Relaxed structures from a DFT study of interstitial Ti at the 90° Shockley partial in Ge (Fd-3m)

They can include metastable forms and reference structures, such as a clean host or a free molecule. Learned potentials proposed many of the starting structures, and made any amorphous part.

The defect in the dipole's cell (Ge576Ti, charge +2), relaxed in r2SCAN:
577
Lattice="19.6782 -19.7375 0.0104 21.9969 19.7375 -0.0297 0 0 16.0607" pbc="T T T"
Ge 20.51 -16.859 0.025
Ge 22.791 -16.023 0.02
Ge 15.731 -13.553 0.015
Ge 22.692 -13.568 0.011
Ge 18.06 -12.74 0.017
Ge 24.97 -12.709 0.006
Ge 11.007 -10.286 0.018
Ge 18.018 -10.27 0.01
Ge 24.932 -10.271 0
Ge 20.342 -9.455 0.007
Ge 20.368 -6.992 0.005
Ge 29.532 -6.272 0.004
Ge 15.731 -6.158 0.001
Ge 22.693 -6.171 -0.002
Ge 8.61 -6.144 0.01
Ge 29.496 -3.846 0
Ge 36.3 -3.768 0.024
Ge 8.528 -3.668 0.002
Ge 15.832 -3.689 0.001
Ge 22.795 -3.708 -0.004
Ge 3.829 -2.881 0.028
Ge 18.204 -2.88 -0.003
Ge 38.367 -0.455 0.028
Ge 18.52 -0.428 0.005
Ge 1.138 0.415 0.05
Ge 7.675 2.913 -0.003
Ge 21.148 2.869 -0.006
Ge 14.358 3.017 0.014
Ge 23.495 3.702 -0.012
Ge 37.893 3.714 0.004
Ge 16.661 3.762 -0.001
Ge 30.643 6.106 -0.004
Ge 16.72 6.198 0.002
Ge 23.605 6.163 -0.009
Ge 32.991 6.945 -0.02
Ge 19.024 7.007 -0.006
Ge 25.946 6.975 -0.009
Ge 25.979 9.444 -0.006
Ge 19.044 9.455 0.001
Ge 14.455 10.245 0.019
Ge 21.348 10.279 -0.007
Ge 28.311 10.261 0.005
Ge 21.314 12.736 -0.002
Ge 28.288 12.739 -0.003
Ge 16.704 13.522 0.006
Ge 23.619 13.56 -0.006
Ge 23.524 16.019 -0.001
Ge 18.89 16.814 0.012
Ge 31.824 -3.249 0.096
Ge 3.502 -0.418 0.092
Ge 7.952 0.446 0.077
Ge 14.427 12.678 0.051
Ge 13.925 0.64 0.273
Ge 32.25 -0.945 0.482
Ti 33.51 1.077 0.556
Ge 11.606 0.646 1.305
Ge 11.044 2.998 1.841
Ge 12.196 -6.082 1.944
Ge 12.232 -3.577 1.876
Ge 28.808 -0.472 1.914
Ge 24.34 0.403 1.924
Ge 8.718 7.06 1.936
Ge 19.357 -16.009 2.034
Ge 19.24 -13.553 2.025
Ge 26.125 -13.531 1.999
Ge 14.521 -12.79 2.03
Ge 21.543 -12.732 2.017
Ge 14.503 -10.29 2.012
Ge 21.501 -10.276 2.012
Ge 28.374 -10.256 1.979
Ge 16.844 -9.462 2.021
Ge 30.69 -9.505 1.998
Ge 9.836 -9.433 2.026
Ge 23.804 -9.446 2.01
Ge 30.677 -7.085 2.005
Ge 16.873 -6.982 2.021
Ge 23.825 -6.994 2.006
Ge 9.842 -6.923 2.013
Ge 19.219 -6.172 2.015
Ge 26.136 -6.184 1.996
Ge 5.033 -3.69 2.041
Ge 19.322 -3.704 2.016
Ge 26.217 -3.728 1.994
Ge 21.672 -2.878 2.001
Ge 28.535 -2.936 2.03
Ge 35.196 -2.945 2.047
Ge 7.354 -2.828 2.047
Ge 14.677 -2.817 1.986
Ge 34.81 -0.518 2.029
Ge 21.965 -0.423 1.981
Ge 17.491 0.422 2.034
Ge 31.724 2.734 2.033
Ge 4.268 2.884 2.021
Ge 17.717 2.879 2.01
Ge 24.653 2.856 1.981
Ge 27.048 3.644 1.97
Ge 20.038 3.706 2.004
Ge 6.513 3.765 1.983
Ge 13.273 3.894 1.995
Ge 27.124 6.126 1.984
Ge 34.166 6.081 1.988
Ge 20.142 6.163 2.002
Ge 13.298 6.299 2.007
Ge 29.485 6.923 2.023
Ge 15.607 7.03 2.01
Ge 22.462 6.994 1.998
Ge 29.506 9.429 2.009
Ge 15.61 9.457 2.022
Ge 22.497 9.455 2.003
Ge 17.9 10.28 2.008
Ge 24.817 10.279 2
Ge 17.862 12.725 2.016
Ge 24.794 12.745 2.005
Ge 20.151 13.55 2.008
Ge 27.113 13.579 2.004
Ge 20.056 16.001 2.019
Ge 22.335 16.842 2.006
Ge 22.037 19.304 2.018
Ge 17.063 -16.853 2.059
Ge 32.97 -6.29 2.098
Ge 15.177 -0.387 2.083
Ge 4.673 0.433 2.099
Ge 39.393 0.426 2.051
Ge 34.255 3.552 2.06
Ge 32.952 -3.857 2.173
Ge 7.087 -0.358 2.202
Ge 31.145 0.279 2.383
Ge 11.74 -0.358 3.608
Ge 11.128 -2.766 3.911
Ge 27.682 0.364 3.911
Ge 9.889 3.848 3.862
Ge 9.873 6.271 3.92
Ge 20.52 -16.852 4.046
Ge 22.798 -16.011 4.038
Ge 15.748 -13.56 4.036
Ge 22.693 -13.561 4.027
Ge 18.066 -12.736 4.032
Ge 24.98 -12.733 4.017
Ge 11.008 -10.301 4.024
Ge 18.028 -10.273 4.025
Ge 24.936 -10.29 4.013
Ge 20.348 -9.456 4.02
Ge 27.229 -9.476 3.994
Ge 13.335 -9.427 4.012
Ge 20.374 -6.997 4.017
Ge 27.225 -7.05 4.003
Ge 13.349 -6.922 3.986
Ge 29.536 -6.323 4.008
Ge 22.693 -6.169 4.012
Ge 8.68 -6.055 4.032
Ge 15.712 -6.131 4.027
Ge 29.556 -3.919 4.018
Ge 22.792 -3.713 4.005
Ge 15.786 -3.649 4.032
Ge 8.668 -3.534 4.027
Ge 3.8 -2.888 4.039
Ge 18.181 -2.865 4.025
Ge 25.115 -2.893 3.998
Ge 3.481 -0.425 4.048
Ge 25.357 -0.439 3.963
Ge 38.304 -0.442 4.046
Ge 1.155 0.424 4.037
Ge 20.871 0.415 4.023
Ge 35.962 0.388 3.995
Ge 28.166 2.794 4.004
Ge 14.293 2.905 3.978
Ge 21.162 2.87 4.005
Ge 7.622 3.013 4.017
Ge 16.605 3.709 4.013
Ge 23.511 3.698 3.99
Ge 37.853 3.718 4.023
Ge 30.656 6.055 4.044
Ge 16.697 6.162 4.015
Ge 23.618 6.165 3.997
Ge 33 6.921 4.017
Ge 19.005 6.984 4.008
Ge 25.962 6.979 3.99
Ge 12.16 7.064 4.011
Ge 19.033 9.436 4.011
Ge 12.151 9.482 4.018
Ge 25.999 9.459 3.999
Ge 14.464 10.238 4.036
Ge 21.336 10.268 4.011
Ge 28.337 10.294 4.006
Ge 21.305 12.724 4.016
Ge 28.336 12.792 4.005
Ge 16.717 13.531 4.029
Ge 23.606 13.551 4.01
Ge 23.505 16.008 4.015
Ge 18.909 16.835 4.029
Ge 36.327 -3.76 4.057
Ge 18.499 -0.413 4.08
Ge 14.034 0.444 4.062
Ge 35.556 2.83 4.057
Ge 30.628 3.528 4.125
Ge 14.451 12.661 4.074
Ge 31.784 -3.026 4.183
Ge 8.048 0.625 4.306
Ge 31.262 -0.67 4.724
Ge 10.358 0.635 5.345
Ge 28.928 -0.65 5.734
Ge 10.922 2.977 5.871
Ge 19.235 -13.56 6.044
Ge 26.123 -13.515 6.039
Ge 14.56 -12.731 6.038
Ge 21.538 -12.739 6.037
Ge 14.529 -10.255 6.018
Ge 21.494 -10.283 6.031
Ge 28.383 -10.266 5.997
Ge 23.798 -9.459 6.02
Ge 30.683 -9.47 6.032
Ge 9.835 -9.445 6.033
Ge 16.863 -9.442 6.028
Ge 16.889 -6.974 6.023
Ge 23.813 -7.012 6.02
Ge 30.677 -7.05 6.039
Ge 9.842 -6.938 6.033
Ge 19.231 -6.167 6.022
Ge 26.119 -6.21 6.01
Ge 12.19 -6.091 6.01
Ge 26.175 -3.773 6.01
Ge 5.014 -3.71 6.035
Ge 19.338 -3.706 6.019
Ge 12.218 -3.588 5.985
Ge 28.479 -3.026 5.995
Ge 21.685 -2.875 6.014
Ge 7.316 -2.824 6.024
Ge 34.942 -0.456 6.019
Ge 21.984 -0.424 6.02
Ge 24.321 0.419 5.992
Ge 39.428 0.426 6.033
Ge 4.273 2.897 6.037
Ge 17.704 2.87 6.021
Ge 24.637 2.87 6.002
Ge 13.233 3.737 5.995
Ge 20.034 3.698 6.01
Ge 27.014 3.681 5.996
Ge 6.523 3.788 6.046
Ge 13.267 6.182 6.003
Ge 20.139 6.16 6.014
Ge 27.109 6.15 6.003
Ge 34.239 6.152 6.021
Ge 29.468 6.942 6.024
Ge 8.733 7.04 5.954
Ge 15.573 6.984 6.023
Ge 22.463 6.983 6.007
Ge 15.594 9.424 6.04
Ge 22.496 9.445 6.014
Ge 29.5 9.44 6.012
Ge 17.892 10.249 6.019
Ge 24.817 10.264 6.009
Ge 17.867 12.693 6.023
Ge 24.787 12.731 6.013
Ge 20.15 13.547 6.026
Ge 27.104 13.563 6.01
Ge 20.065 16.002 6.035
Ge 22.344 16.847 6.027
Ge 22.087 19.317 6.033
Ge 17.047 -16.856 6.066
Ge 19.343 -16.018 6.055
Ge 32.976 -6.275 6.084
Ge 32.96 -3.852 6.138
Ge 35.178 -2.924 6.052
Ge 14.631 -2.816 6.065
Ge 6.803 -0.386 6.136
Ge 4.5 0.43 6.083
Ge 17.32 0.427 6.089
Ge 32.017 2.784 6.121
Ge 34.328 3.679 6.054
Ge 14.894 -0.349 6.2
Ge 32.653 0.381 6.418
Ge 10.227 -0.393 7.624
Ge 27.929 0.343 7.821
Ge 10.85 -2.804 7.918
Ge 25.508 -0.438 7.94
Ge 9.891 3.836 7.911
Ge 22.7 -13.56 8.044
Ge 18.06 -12.731 8.05
Ge 24.978 -12.696 8.038
Ge 11.007 -10.288 8.044
Ge 18.023 -10.265 8.042
Ge 24.946 -10.254 8.031
Ge 13.344 -9.448 8.025
Ge 20.345 -9.449 8.037
Ge 27.248 -9.44 8.004
Ge 13.376 -6.961 8.001
Ge 20.371 -6.988 8.035
Ge 27.264 -7.001 8.017
Ge 15.73 -6.157 8.032
Ge 22.696 -6.166 8.028
Ge 29.571 -6.202 8.038
Ge 8.609 -6.144 8.038
Ge 29.605 -3.757 8.041
Ge 36.328 -3.801 8.031
Ge 8.527 -3.668 8.031
Ge 15.831 -3.688 8.03
Ge 22.797 -3.705 8.026
Ge 18.203 -2.879 8.027
Ge 25.129 -2.882 8.013
Ge 18.522 -0.427 8.032
Ge 38.352 -0.439 8.035
Ge 20.856 0.418 8.008
Ge 36.049 0.383 8.003
Ge 28.203 2.808 7.964
Ge 7.674 2.913 8.029
Ge 21.15 2.871 8.02
Ge 14.359 3.015 8.043
Ge 30.614 3.587 8.028
Ge 23.497 3.701 8.011
Ge 37.837 3.716 8.045
Ge 16.661 3.76 8.027
Ge 30.65 6.091 8.022
Ge 16.722 6.195 8.029
Ge 23.605 6.162 8.017
Ge 9.865 6.257 7.963
Ge 32.995 6.946 8.016
Ge 12.164 7.028 8.004
Ge 19.024 7.008 8.024
Ge 25.946 6.973 8.014
Ge 12.157 9.448 8.01
Ge 25.979 9.442 8.019
Ge 19.044 9.457 8.032
Ge 14.457 10.244 8.047
Ge 21.349 10.277 8.024
Ge 28.311 10.26 8.02
Ge 21.315 12.733 8.032
Ge 28.287 12.739 8.019
Ge 16.718 13.502 8.025
Ge 23.619 13.56 8.026
Ge 23.524 16.019 8.033
Ge 18.898 16.831 8.035
Ge 20.518 -16.855 8.065
Ge 22.796 -16.016 8.055
Ge 15.742 -13.557 8.051
Ge 3.829 -2.881 8.062
Ge 3.512 -0.417 8.138
Ge 1.156 0.419 8.106
Ge 7.949 0.445 8.11
Ge 35.539 2.822 8.06
Ge 14.434 12.676 8.08
Ge 31.914 -2.992 8.17
Ge 13.926 0.638 8.302
Ge 32.486 -0.652 8.693
Ge 11.606 0.645 9.334
Ge 34.771 -0.638 9.805
Ge 12.233 -3.575 9.906
Ge 11.044 2.996 9.87
Ge 26.125 -13.532 10.03
Ge 21.541 -12.732 10.048
Ge 14.502 -10.29 10.041
Ge 21.501 -10.276 10.041
Ge 28.374 -10.258 10.007
Ge 30.687 -9.509 10.025
Ge 9.834 -9.427 10.049
Ge 23.805 -9.443 10.039
Ge 30.677 -7.091 10.027
Ge 23.827 -6.992 10.035
Ge 9.843 -6.92 10.041
Ge 19.217 -6.17 10.044
Ge 26.137 -6.176 10.024
Ge 12.197 -6.079 9.973
Ge 19.321 -3.703 10.045
Ge 26.225 -3.723 10.022
Ge 21.668 -2.876 10.029
Ge 14.678 -2.816 10.016
Ge 28.783 -0.455 9.955
Ge 21.961 -0.422 10.01
Ge 24.332 0.406 9.951
Ge 17.72 2.879 10.04
Ge 24.647 2.859 10.006
Ge 34.166 3.547 10.032
Ge 20.04 3.707 10.032
Ge 27.035 3.651 9.991
Ge 6.514 3.764 10.015
Ge 13.273 3.892 10.024
Ge 27.121 6.132 10.009
Ge 34.16 6.067 10.018
Ge 20.143 6.165 10.033
Ge 13.299 6.296 10.035
Ge 29.475 6.947 10.031
Ge 15.61 7.024 10.037
Ge 22.463 6.992 10.027
Ge 8.717 7.059 9.965
Ge 15.613 9.449 10.046
Ge 29.5 9.444 10.026
Ge 22.497 9.453 10.034
Ge 17.9 10.28 10.042
Ge 24.818 10.276 10.028
Ge 17.861 12.725 10.049
Ge 24.794 12.743 10.035
Ge 20.149 13.551 10.04
Ge 27.114 13.574 10.033
Ge 20.049 16.001 10.041
Ge 22.328 16.843 10.04
Ge 17.053 -16.854 10.069
Ge 19.346 -16.013 10.068
Ge 19.238 -13.556 10.054
Ge 14.506 -12.786 10.051
Ge 16.841 -9.46 10.05
Ge 16.872 -6.981 10.051
Ge 32.965 -6.302 10.121
Ge 5.033 -3.694 10.072
Ge 35.216 -3.024 10.055
Ge 28.536 -2.918 10.051
Ge 7.355 -2.831 10.079
Ge 15.18 -0.386 10.113
Ge 4.676 0.432 10.141
Ge 17.494 0.423 10.063
Ge 39.364 0.419 10.065
Ge 31.703 2.773 10.103
Ge 4.271 2.882 10.054
Ge 22.015 19.304 10.063
Ge 32.958 -3.88 10.166
Ge 7.089 -0.36 10.239
Ge 31.072 0.368 10.376
Ge 11.743 -0.358 11.639
Ge 11.13 -2.766 11.942
Ge 27.651 0.382 11.938
Ge 35.733 0.37 11.908
Ge 9.89 3.845 11.892
Ge 9.873 6.267 11.948
Ge 24.978 -12.735 12.047
Ge 24.934 -10.292 12.042
Ge 20.342 -9.462 12.048
Ge 27.227 -9.478 12.022
Ge 13.334 -9.421 12.038
Ge 27.223 -7.051 12.029
Ge 20.37 -7 12.045
Ge 13.35 -6.918 12.016
Ge 29.534 -6.327 12.028
Ge 22.689 -6.171 12.039
Ge 29.556 -3.921 12.031
Ge 22.787 -3.714 12.032
Ge 25.106 -2.89 12.02
Ge 25.338 -0.432 11.998
Ge 38.154 -0.448 12.011
Ge 28.135 2.819 12.036
Ge 35.486 2.84 12.013
Ge 14.295 2.905 12.009
Ge 21.162 2.871 12.037
Ge 7.625 3.01 12.048
Ge 16.607 3.709 12.043
Ge 23.51 3.698 12.02
Ge 37.812 3.696 12.027
Ge 16.698 6.162 12.046
Ge 23.618 6.165 12.029
Ge 32.988 6.945 12.023
Ge 19.005 6.986 12.041
Ge 25.961 6.981 12.019
Ge 12.16 7.059 12.04
Ge 19.032 9.439 12.046
Ge 12.15 9.476 12.043
Ge 25.999 9.46 12.029
Ge 21.336 10.268 12.043
Ge 28.336 10.297 12.035
Ge 21.302 12.725 12.047
Ge 28.337 12.792 12.035
Ge 23.605 13.549 12.042
Ge 23.501 16.006 12.043
Ge 18.89 16.841 12.049
Ge 20.519 -16.855 12.071
Ge 22.797 -16.013 12.069
Ge 15.729 -13.574 12.052
Ge 22.691 -13.564 12.056
Ge 18.051 -12.747 12.056
Ge 11.004 -10.287 12.052
Ge 18.02 -10.281 12.052
Ge 8.681 -6.056 12.062
Ge 15.713 -6.128 12.056
Ge 36.318 -3.766 12.095
Ge 15.787 -3.647 12.063
Ge 8.671 -3.535 12.058
Ge 3.798 -2.893 12.071
Ge 18.181 -2.864 12.055
Ge 3.472 -0.43 12.086
Ge 18.5 -0.411 12.112
Ge 1.139 0.42 12.071
Ge 14.037 0.444 12.092
Ge 20.872 0.416 12.055
Ge 30.549 3.646 12.08
Ge 30.624 6.131 12.069
Ge 14.466 10.219 12.061
Ge 14.45 12.636 12.085
Ge 16.708 13.524 12.068
Ge 31.792 -3.037 12.176
Ge 8.055 0.623 12.338
Ge 31.186 -0.685 12.641
Ge 10.364 0.636 13.376
Ge 28.897 -0.659 13.747
Ge 10.925 2.978 13.901
Ge 14.527 -10.253 14.045
Ge 28.377 -10.274 14.024
Ge 23.791 -9.467 14.049
Ge 23.804 -7.019 14.047
Ge 26.109 -6.219 14.036
Ge 12.191 -6.089 14.041
Ge 26.156 -3.781 14.03
Ge 19.337 -3.707 14.05
Ge 12.22 -3.587 14.017
Ge 28.458 -3.041 14.001
Ge 21.684 -2.877 14.044
Ge 24.315 0.421 14.03
Ge 39.326 0.409 14.01
Ge 24.627 2.873 14.04
Ge 31.917 2.886 14.039
Ge 13.235 3.738 14.026
Ge 20.035 3.698 14.043
Ge 26.996 3.692 14.03
Ge 34.271 3.705 14.02
Ge 13.267 6.183 14.033
Ge 20.14 6.159 14.046
Ge 27.102 6.161 14.039
Ge 34.223 6.178 14.033
Ge 8.731 7.033 13.982
Ge 22.464 6.982 14.039
Ge 22.496 9.445 14.045
Ge 24.818 10.263 14.041
Ge 24.789 12.73 14.044
Ge 27.106 13.558 14.043
Ge 22.029 19.31 14.048
Ge 17.031 -16.867 14.056
Ge 19.335 -16.027 14.076
Ge 19.225 -13.568 14.066
Ge 26.121 -13.519 14.068
Ge 14.553 -12.732 14.055
Ge 21.53 -12.746 14.065
Ge 21.487 -10.29 14.059
Ge 30.678 -9.484 14.058
Ge 9.834 -9.44 14.065
Ge 16.861 -9.444 14.056
Ge 30.665 -7.066 14.059
Ge 16.889 -6.975 14.052
Ge 9.843 -6.935 14.066
Ge 32.974 -6.32 14.093
Ge 19.23 -6.169 14.052
Ge 32.955 -3.906 14.113
Ge 5.016 -3.714 14.065
Ge 35.151 -2.918 14.096
Ge 7.317 -2.826 14.054
Ge 14.632 -2.815 14.097
Ge 21.981 -0.425 14.056
Ge 34.843 -0.447 14.053
Ge 4.505 0.428 14.109
Ge 17.321 0.427 14.121
Ge 4.273 2.894 14.065
Ge 17.704 2.871 14.054
Ge 6.523 3.785 14.075
Ge 15.574 6.984 14.056
Ge 29.453 6.973 14.063
Ge 15.592 9.423 14.072
Ge 29.493 9.46 14.053
Ge 17.888 10.255 14.057
Ge 17.858 12.703 14.063
Ge 20.143 13.552 14.056
Ge 20.053 16.011 14.054
Ge 22.337 16.846 14.055
Ge 6.807 -0.388 14.165
Ge 14.894 -0.348 14.232
Ge 32.484 0.47 14.306
Ge 10.23 -0.392 15.654
Ge 27.943 0.339 15.847
Ge 10.851 -2.804 15.949
Ge 9.891 3.837 15.942
Ge 27.231 -9.47 16.033
Ge 13.376 -6.961 16.032
Ge 27.229 -7.039 16.045
Ge 25.128 -2.887 16.041
Ge 25.511 -0.443 15.974
Ge 20.855 0.417 16.042
Ge 36.038 0.379 16.018
Ge 28.192 2.806 15.994
Ge 35.55 2.893 16.035
Ge 30.599 3.602 16.032
Ge 9.864 6.258 15.993
Ge 12.163 7.03 16.035
Ge 12.155 9.45 16.041
Ge 13.345 -9.45 16.055
